DFT results

Calculations on a Zn atom (bonded to 4 O; to 5 O without the defect; 2.42 Å from the defect) at an O vacancy holding two H (charge +2; as one H on metal and a hydroxyl; the missing O was bonded to 1 In, 1 Ga and 2 Zn; nearest metals In at 2.0 Å, Zn at 2.2 Å, Zn at 2.4 Å, Ga at 2.6 Å and Zn at 3.5 Å) in amorphous In-Ga-Zn-O (In:Ga:Zn = 1:1:2) with r²SCAN (remark: such values missed their lab check; a learned potential made the glass; includes a lasting rearrangement of the glass) yield a ⁶⁷Zn quadrupolar coupling constant C_Q of -21.0 MHz and an EFG tensor asymmetry of 0.45.
With r²SCAN, we obtain for a Zn atom (bonded to 4 O; 3.64 Å from the defect) at an O vacancy holding one H (charge -1; as H on metal; the missing O was bonded to 1 Ga and 3 Zn; nearest metals Ga at 1.7 Å, Zn at 2.0 Å, Zn at 2.5 Å, Zn at 2.6 Å and Zn at 3.3 Å) in amorphous In-Ga-Zn oxide (In:Ga:Zn = 1:1:4) (remark: such values missed their lab check; a learned potential made the glass; it may ionize in a larger cell; metals trap two of the electrons, and in HSE06 such forms are almost never as stable as charge +1; includes a lasting rearrangement of the glass; the sign means little, as η is near 1) a ⁶⁷Zn quadrupolar coupling constant C_Q of 11.7 MHz and an EFG tensor asymmetry of 0.91.
With LAK on r²SCAN geometries, we obtain for a Zn atom (bonded to 4 O; 3.98 Å from the defect) at interstitial H (charge -1; as H on metal; nearest metals Zn at 1.7 Å, Zn at 1.9 Å, Ga at 2.4 Å, Ga at 3.2 Å and Zn at 3.3 Å) in amorphous Ga-Zn mixed oxide with a molar Ga-to-Zn ratio of 1:1 (remark: such values missed their lab check; a learned potential made the glass; usually not the lowest form at this charge) a ⁶⁷Zn quadrupolar coupling constant C_Q of 5.4 MHz.
Calculations on a Zn atom (bonded to 4 O; 2.86 Å from the defect) at interstitial H (charge -1; as a hydroxyl; nearest metals Zn at 2.6 Å, In at 2.7 Å, In at 2.7 Å, Zn at 2.9 Å and In at 2.9 Å) in amorphous In-Ga-Zn-O (In:Ga:Zn = 2:1:2) with LAK on r²SCAN geometries (remark: such values missed their lab check; a learned potential made the glass; it may ionize in a larger cell; metals trap two of the electrons, and in HSE06 such forms are almost never as stable as charge +1) yield a ⁶⁷Zn quadrupolar coupling constant C_Q of -23.1 MHz.
With LAK on r²SCAN geometries, we obtain for a Zn atom (bonded to 4 O; 1.66 Å from the defect) at an O vacancy (charge +2; the missing O was bonded to 1 In, 1 Ga and 1 Zn; nearest metals Zn at 1.7 Å, In at 2.3 Å, Ga at 2.3 Å, Ga at 3.3 Å and Zn at 3.5 Å) in low-density non-crystalline InGaZnO4 (mass density 4.75 g/cm³) (remark: such values missed their lab check; a learned potential made the glass) a ⁶⁷Zn quadrupolar coupling constant C_Q of -24.7 MHz.
With HSE06 on r²SCAN geometries, we obtain for a Zn atom (neighbours O at 1.92, 1.95, 1.98 and 2.01 Å; nearest metal Ga at 3.01 Å; 3.26 Å from the defect) at an O vacancy (charge +2; the missing O was bonded to 1 In, 1 Ga and 1 Zn; nearest metals Zn at 2.4 Å, In at 2.5 Å, Ga at 2.8 Å, Zn at 3.1 Å and Zn at 3.3 Å) in amorphous In-Ga-Zn oxide (In:Ga:Zn = 1:3:2) (remark: such values missed their lab check; a learned potential made the glass) a ⁶⁷Zn quadrupolar coupling constant C_Q of 16.9 MHz and an EFG tensor asymmetry of 0.88.
Calculations on a Zn atom (neighbours O at 1.85, 1.96, 1.98 and 2.33 Å; nearest metal In at 2.70 Å; 2.7 Å from the defect) at an O vacancy (charge +2; the missing O was bonded to 3 In and 1 Zn; nearest metals In at 2.4 Å, In at 2.5 Å, Zn at 2.7 Å, In at 2.9 Å and Zn at 3.1 Å) in amorphous In-Ga-Zn-O (In:Ga:Zn = 5:1:6) with HSE06 on r²SCAN geometries (remark: such values missed their lab check; a learned potential made the glass) yield a ⁶⁷Zn quadrupolar coupling constant C_Q of 40.8 MHz and an EFG tensor asymmetry of 0.56.
Calculations on a Zn atom (bonded to 5 O; 3.78 Å from the defect) at an O vacancy (charge +2; the missing O was bonded to 1 In, 2 Ga and 1 Zn; nearest metals Zn at 2.3 Å, In at 2.6 Å, Ga at 2.8 Å, Ga at 2.9 Å and Ga at 3.1 Å) in amorphous In-Ga-Zn-O (In:Ga:Zn = 1:3:6) with r²SCAN (remark: such values missed their lab check; a learned potential made the glass) yield a ⁶⁷Zn quadrupolar coupling constant C_Q of 25.9 MHz and an EFG tensor asymmetry of 0.51.